First-principles data

Q: What does PET-OMat-S (machine-learned potential) give for HfV3Si4 in #6 (remark: without LO-TO splitting)?
A: The ω_max(Γ) is 465 1/cm.

Q: What does PET-OMAD-S (machine-learned potential) give for YSc5N6 in P-3m1 (remark: without LO-TO splitting)?
A: The ω_max(Γ) is 649 1/cm.

Q: What does PBE+rVV10L give for rock-salt PbSe in Fm-3m (+2% biaxial strain in the (001) plane) (remark: without LO-TO splitting)?
A: The ω_max(Γ) is 51 1/cm.
In experiments on unstrained PbSe (NaCl type, Fm-3m), the zone-centre TO phonon is 44 cm⁻¹ (77 K).

Task: estimate the DFT-PBEsol result for InWO3 in #221 (remark: without LO-TO splitting).
Answer: ω_max(Γ) 485 1/cm

Task: estimate the DFT-PBEsol result for GaAl2As3 in #156 (remark: without LO-TO splitting).
Answer: ω_max(Γ) 369 1/cm

Task: estimate the SevenNet-0 (machine-learned potential) result for RuCoSi4 in P4/mmm (remark: without LO-TO splitting).
Answer: ω_max(Γ) 344 1/cm

Q: What does DFT-PBEsol give for ZrPb3 in I4/mmm (remark: without LO-TO splitting)?
A: The ω_max(Γ) is 127 1/cm.

Q: What does PET-OMat-S (machine-learned potential) give for RbBa2PCl2 in #187 (remark: without LO-TO splitting)?
A: The ω_max(Γ) is 253 1/cm.

Task: estimate the RPBE result for half-Heusler HfNiSi (uniaxially strained by +2.25% along [001]) (remark: without LO-TO splitting).
Answer: ω_max(Γ) 296 1/cm

Q: What does MACE-MPA-0 (machine-learned potential) give for Pb2TiNbO6 in #123 (remark: without LO-TO splitting)?
A: The ω_max(Γ) is 455 1/cm.

Task: estimate the PET-OMAD-S (machine-learned potential) result for Al4P2BiSb in Pmm2 (remark: without LO-TO splitting).
Answer: ω_max(Γ) 382 1/cm

Q: What does DFT-PBE give for AlCNi3 in #221 (in the unit cell of MgCNi3) (remark: without LO-TO splitting)?
A: The ω_max(Γ) is 586 1/cm.